otherwise H-covered Si(001)-2×1, with its top layer of Ge, band of the symmetric Si-H stretch of SiH2 bonded to two Ge (one mode per cell) at the reacting site before the step SiH2* → Si* + H2(g) (bridging the two atoms of one dimer (Ge and Ge)), 2.4 nm² cell by DFT-PBEsol (remark: not checked against measurements) → I_IR per cell (E ⊥ surface) 34 km/mol
interstitial hydrogen in amorphous indium hafnium zinc oxide (In:Hf:Zn = 3:1:2), 145-atom sample no. 2, Fermi level at the conduction band minimum, against ½H2 by DD-PBE0 (remark: a learned potential made the glass; not checked against measurements) → E_form (q = +1, most stable site) -0.47 eV, lowest formation energy over sites at charge -1, considering only hydride configurations at -1 0.32 eV, lowest formation energy over all sites for a hydroxyl next to two trapped electrons at charge -1 0.22 eV
H₂O₂-mediated oxidation of the SiGe model compound Ge(SiH₃)₂(OH)–H at the Ge–H bond in water, 3 further explicit waters, etchant at 1 mol/L, multistep oxidation by ωB97M-V/SMD//B3LYP-D4 (remark: this method missed its lab check; probably too high, as this functional overestimates saddles with a long O-O bond) → TS2 electronic energy relative to the reactant asymptote, concerted H-O formation with Ge-H and O-O cleavage 107.8 kJ mol⁻¹
4H-SiC:Pb (P63mc, [Pb] = 1.3×10²¹ cm⁻³, 2.78% of Si sites), periodic array of neutral dopants, site beside 4 C (hexagonal), at the undoped r2SCAN lattice, site symmetry 3m, no spin-orbit coupling by TASK on r2SCAN geometries (remark: not checked against measurements; another form is close in energy, and other methods may prefer it) → shift caused by doping in the lowest of the levels split from the top of the valence band -0.403 eV, spectral weight of the lowest sublevel of the split valence band edge 18 %, energy of the second-lowest VBM-derived level in the doped crystal relative to the undoped VBM 0.092 eV, share of the valence-band-edge spectral weight in the second-lowest split level 78 %
α-cristobalite SiO2(101) with 4.9 single silanols per nm², band of the bend of OH bonded to Hf and Si (one mode per cell) at the reacting site before the step O-HfCl3* + H → O-HfCl2* + HCl (earlier: HfCl4 binds at O-H and loses Cl as HCl), 1.6 nm² cell by r2SCAN+rVV10 (remark: such values missed their lab check in r2SCAN+rVV10) → band position (harmonic approximation) 1136 cm-1, harmonic band position after H → D exchange 870 cm-1
OH/H-terminated AlN(101̄0) (one OH on each surface Al, one H on each surface N), band of the Al-O stretch of OH bonded to Al (mixed with the bend of OH bonded to Al; 3 modes per cell) at the reacting site before the step O-H* + Hf(NMe2)4 → O-Hf(NMe2)3* + HNMe2, 0.9 nm² cell by r2SCAN+rVV10 → intensity-weighted band center in the harmonic approximation 786 cm-1, harmonic band position after H → D exchange 793 cm-1
decomposition of TaCl₅* to TaCl₄* + Cl* over aluminum-terminated Al₃Ta(110) with preadsorbed hydrogen (17.2 atoms/nm²), 1.4 nm² cell by harmonic transition-state theory on rev-vdW-DF2 (remark: this method missed its lab check on clean surfaces' barriers; the surface itself rearranges; it may split as it lands; the search may have missed a lower arrangement of the layer; may include a further rebuilding of the surface; may be too fast, as any rise to the separated fragments isn't counted) → log10 of the forward rate coefficient in s⁻¹ at 200 °C 10.9, log10 of the forward rate coefficient in s⁻¹ at 300 °C 11.1, log10 of the forward rate coefficient in s⁻¹ at 400 °C 11.2
antipolar Pbca-HfO₂ with 6.25% of the host cations replaced by indium and 1.56% of the oxygen sites left vacant to compensate, clamped to the polar phase's (001) plane at +2% biaxial strain, in its own lowest orientation, one quasi-random Hf30In2O63 cell by DFT (r2SCAN) (remark: not checked against measurements) → shortest pseudocubic lattice parameter 4.946 Å, b_pc (a_pc ≤ b_pc ≤ c_pc) 5.140 Å, pseudocubic long-axis length 5.353 Å